DFT results

We ran LAK on r2SCAN geometries on a Zn atom (bonded to 4 O at 1.92 to 2.05 Å) in gallium zinc oxide (amorphous, 2 Ga per 1 Zn) (defect-free, quenched sample 4) (remark: such values missed their lab check; a learned potential made the glass) and found that its quadrupole coupling C_Q of ⁶⁷Zn is -10.3 MHz.
When the band of the skeletal bend at N bonded to two C and two Cu (mixed with the symmetric Cu-N stretch of N bonded to two C and two Cu; rock of CH3 bonded to N; one mode per cell) at the reacting site after the step SiMe3(NMe2) → SiMe3* + NMe2* on bare Cu(110) surface (1.1 nm² cell) is calculated with DFT-PBEsol (remark: not checked against measurements; the product may have lower forms), the infrared intensity (per cell, field normal to the surface) is 0.4 km/mol.
When a nearest-neighbor Na_{Ca}–V_{F} pair in CaF2 in Fm-3m, #225 (in its lowest form at each charge) is calculated with DD-r2SCAN (remark: not checked against measurements), the relaxation volume (charge 0) is -0.6 Å³, the slope of the formation energy with tensile biaxial strain in the (001) plane (charge 0) is 5 meV/%, the slope of the formation energy with tensile strain under uniaxial stress along [110] (charge 0, minimum over orientations) is -1 meV/% and the slope of the formation energy with tensile strain under uniaxial stress along [110] (charge 0, maximum over orientations) is 4 meV/%.
When a nearest-neighbor F_{O}–Hf_{Si} pair in α-quartz SiO2 (charge 0, spin 1/2, about C1 symmetry, nucleus: O with 2 Si at 1.61 to 1.62 Å, 1.61 Å from the atom with the most spin) is calculated with hybrid DFT (HSE06) (remark: this charge is never the stable one), the isotropic ¹⁷O hyperfine coupling a is -27.8 MHz, the axial ¹⁷O hyperfine coupling b (A∥ = a + 2b) is -5.11 MHz, the quadrupole coupling eQVzz/h of ¹⁷O is -5.52 MHz, the field-gradient asymmetry η is 0.20, the net spin on the atom (in its Voronoi cell) is 0.030 electrons and the net s spin on the atom (in its PAW sphere) is 0.003 electrons.